First-principles data

Formula & Symmetry & Method & net magnetization [μB/atom] \\
\hline
Cr$_2$GaCsO$_8$ & C2/m, No. 12 & r²SCAN & 0.00 \\
Pd$_2$BaP$_4$ & I4/mmm, No. 139 & r²SCAN & 0.00 \\
zinc-blende CdSe & F-43m & r²SCAN+D4 & 0.00 \\
Al$_2$BeS$_4$ & I$\bar{4}$, No. 82 & HSE06 & 0.00 \\
VCu$_3$Te$_2$S$_2$ & Cmm2, No. 35 & r²SCAN & 0.00 \\
Ru$_2$B$_3$ & R$\bar{3}$m, No. 166 & r²SCAN & 0.00 \\
Nb$_4$RbO$_5$F & P4/mmm, No. 123 & r²SCAN & 0.00 \\
CaI$_3$SCN & P$\bar{1}$, No. 2 & r²SCAN+rVV10 & 0.00 \\
Nb$_2$AgLiO$_6$ & R3, No. 146 & r²SCAN & 0.00 \\
Sn$_2$LaNaS$_4$ & I$\bar{4}$m2, No. 119 & r²SCAN+rVV10 & 0.00 \\
CuSc$_2$H & I$\bar{4}$m2, No. 119 & r²SCAN & 0.11 \\
tetragonal perovskite rubidium tantalate & P4mm, No. 99 & r²SCAN & 0.00 \\
calcia (CaO) & P6$_3$/mmc, No. 194 & r²SCAN & 0.00 \\
GaZnON & Pmc2$_1$, No. 26 & r²SCAN & 0.00 \\
GaPtBa & P2$_1$3, No. 198 & r²SCAN & 0.00 \\
Mg$_5$SrSb$_4$ & P$\bar{3}$m1, No. 164 & r²SCAN+rVV10 & 0.00 \\
Ga$_2$InLu & P4/mmm, No. 123 & r²SCAN & 0.00 \\
ZrICl & C2/m & r²SCAN+rVV10 & 0.00 \\
AuSr$_2$As & Fm$\bar{3}$m, No. 225 & r²SCAN+rVV10 & 0.00 \\
LiCrF4 & Cmmm & HSE06 & 0.50 \\
Ga$_4$ZnV$_2$ & P4/mbm, No. 127 & r²SCAN+rVV10 & 0.00 \\
Sr$_2$KSbTe$_4$ & R$\bar{3}$m, No. 166 & r²SCAN+rVV10 & 0.00 \\
Be$_2$Tc & P6$_3$/mmc, No. 194 & r²SCAN & 0.00 \\
LiNiSn & P63/mmc & PBEsol & 0.00 \\